Simulation summary

Compound	Space group	System	observed	Theory	Remark	Theoretical bandgap [eV]
monoclinic HfTiO4	Pc, No. 7	on the lattice of HfZrO4	HfTiO4 (orthorhombic, Pbcn): optical gap = 3.42 eV (film, as deposited, indirect allowed transition, XPS Hf:Ti 0.48:0.52, optical absorption)	GW (G0W0 from PBE)	-	4.46
Ce2ZrO6	Immm	-	-	HSE03	-	3.26
tetragonal PbTi2SnO6	P4/mmm, No. 123	at 12 GPa	-	PBE	-	1.16
MgZnO2	R3m	+1% biaxial strain in the (0001) plane	Mg0.5Zn0.5O (alloy): band gap = 4.5 eV (film)	HSE06@PBE	-	3.31
MoSi2-type Zr2Pd	-	-	-	r²SCAN+rVV10	-	0.00
half-Heusler HfNiSn	-	-3% uniaxial strain along [111]	HfNiSn (half-Heusler, F-43m): band gap = 0.22 eV (approximate, undoped)	GW (G0W0 from PBEsol)	-	0.63
orthorhombic Ag5CuGaSn	Pmm2, No. 25	-	-	revTPSS	-	0.00
wurtzite AlN	P6_3mc, No. 186	-4.5% uniaxial strain along [11-20], other dimensions held	unstrained AlN (wurtzite, P63mc): band gap = 6.2 eV (300 K, direct)	HSE06@PBE	-	5.77
Sn2Si3	C2/m	+3.6% shear strain between [001] and [010]	-	PBEsol	doubtful: the gap is so narrow that the bands may be crossed or inverted	0.08
2H-CuGaO2	P63/mmc	-	CuGaO2 (delafossite): optical gap = 3.6 eV (direct absorption edge)	HSE06	-	2.43
tetragonal Ba2PbSnO6	P4/mmm, No. 123	-1% uniaxial strain along [110]	-	r²SCAN	-	0.00
rhombohedral Ga2O3	R3m, No. 160	on the lattice of Al2O3	unstrained Ga2O3 (β): band gap = 4.6 eV (bulk sample, REELS)	HSEsol	-	4.89